Simulation summary

La2Ti3O9 [P-3c1], (11-20)-oriented surface by r2SCAN => surface energy 1.17 J/m2
Zr4PbC3Bi [P3m1], (0001)-oriented surface by r2SCAN+rVV10 => surface energy 0.22 J/m2
Ag3Cu4O8 [P-1], (20-1) surface by r2SCAN => surface energy 0.37 J/m2
Ni2Al5Ge [P2_1/m], (0 1 1)-oriented surface, NSP calculation by r2SCAN => surface energy 1.17 J/m2
hexagonal MnFeP [P-62m], (10-10)-oriented surface by r2SCAN => surface energy 1.83 J/m2
AgCO2 [P2_1/c], (1 0 -2)-oriented surface by r2SCAN => surface energy 0.31 J/m2
Ta2NbCo3Si3 [Pnma], (0 1 1)-oriented surface, NSP calculation by r2SCAN => surface energy 2.89 J/m2
ZrSn2 [Fddd], (010) surface by r2SCAN => surface energy 1.11 J/m2